r2SCAN gives the (010) surface of Zr5Sb3 (Pnma) (ending in Sb over Zr) a surface formation energy of 1.02 J/m².

r2SCAN gives tetragonal Al4Sr(101) (I4/mmm, no. 139) (outermost layer a half layer of Sr, subsurface Al) a surface formation energy of 0.90 J/m².

r2SCAN predicts that cubic NY3Zn(110) (Pm-3m, no. 221) (outermost layer a half layer of Y, subsurface YZnN) has a surface formation energy of 1.24 J/m².

r2SCAN predicts that the (100) surface of Cr3B2 (P4/mbm) (ending in half a plane of Cr over B) has a surface formation energy of 3.33 J/m².

r2SCAN predicts that orthorhombic IrNiPtTi(111) (Pmmm, no. 47) (outermost layer IrNiPtTi, subsurface IrNiPtTi) has a surface formation energy of 2.38 J/m².

r2SCAN predicts that cubic copper nitride(100) (Pm-3m, no. 221) (outermost layer a half layer of Cu, subsurface Cu2N) has a surface formation energy of 1.38 J/m².

r2SCAN predicts that the (100) surface of K2SrCu(NO2)6 (Fmmm) (ending in half a plane of K2O4 over N) has a surface formation energy of 0.35 J/m².

r2SCAN predicts that the (10-10) surface of Dy3CoGaSe7 (P63) (ending in half a plane of Co over Se, Se, Se, Dy, Dy, Se, GaSe, Dy, Se, Se, Se, Se, Dy, GaSe, Se, Dy, Dy, Se, Se, Se and 2 Co) has a surface formation energy of 0.51 J/m².